Simulation summary

* ordered NiSe0.5S1.5, neutral vacant S site (Va(S)) in a sheet, 36-atom supercell, referenced to the pure elements: DFT-r2SCAN formation energy 0.93 eV
* CsCl-type RhIn (Pm-3m): HSE12s average DOS within approximately ±0.4 eV of the Fermi level 0.406 states/eV per atom
* TiCu6GeSe8 (I-4m2, no. 119): DFT-r2SCAN average DOS within approximately ±0.4 eV of the Fermi level 0.532 states/eV per atom
* ZrTi3Mn2 (P4/mmm), Fe substituting for Mn, 1 in 8: DFT-HSE06 (remark: doubtful: it includes the strain energy of another functional's geometry) ΔE_sub -0.95 eV
* ZrNi5B2 (Immm), (010) surface, 15.2 Å film: DFT-PBEsol work function φ 4.22 eV
* LaRh2Zn5 (Immm, no. 71): DFT-PBEsol bulk modulus K 91 GPa
* Nb2WMoSi8 (Cmm2, no. 35), neutral vacant Si site (Va(Si)) (next to 4 Nb, 5 Si and 1 W), 36-atom supercell, referenced to the pure elements: SG4 (remark: doubtful: it includes the strain energy of another functional's geometry) formation energy 3.69 eV
* vanadium(V) oxide (V2O5) (P2_1/c, no. 14): LDA+U calculated energy gap 2.30 eV; vs expt.: V2O5 (Pmmn): band gap 2.1 eV
* Nb2Co2In (P4/mbm, no. 127), (100)-oriented surface, d_slab = 10.5 Å: DFT-HSE06 (remark: doubtful: it includes the strain energy of another functional's geometry) specific surface energy 2.26 J/m2
* Ca3Mg4Sc (P4/mmm): DFT-r2SCAN lattice constant a 3.847 Å, cell length c 15.71 Å, crystallographic density Dx 1.874 g cm⁻³, mean nearest-neighbour (NN) spacing 3.325 Å, smallest interatomic separation 3.171 Å
* HfTi2VN4 (P4mm, no. 99), substitutional Zr on the Ti site (Zr(Ti)) (site 1 of 2), 1 out of 8: DFT-r2SCAN ΔE_sub 0.36 eV
* NbWMo2Se8 (Imm2, no. 44), neutral vacant Se site (Va(Se)) (site 3 of 4), 24-atom supercell, referenced to the pure elements: optB88-vdW (remark: doubtful: it includes the strain energy of another functional's geometry) formation energy 2.99 eV
* TiNi4Cu (F-43m, no. 216), substitutional Mo on the Ti site (Mo(Ti)), 1 out of 4: DFT-HSE06 average DOS within approximately ±0.4 eV of the Fermi level 0.490 states/eV per atom
* Al2AsBi (I-42d, no. 122), neutral antisite As on the Al sublattice (As(Al)), 32-atom supercell: DFT-HSE06 calculated max. energy gap near EF 0.334 eV, calculated occupied-unoccupied gap 0.334 eV
* MnFeCoNi (P3m1, no. 156), (11-20)-oriented surface, d_slab = 3.7 Å: DFT-PBEsol smallest interatomic separation 2.284 Å
* ordered Hf0.8Zr0.2C (I4/mmm, no. 139), (110)-oriented surface, d_slab = 6.9 Å: r2SCAN+SOC (remark: doubtful: it includes the strain energy of another functional's geometry) specific surface energy 1.87 J/m2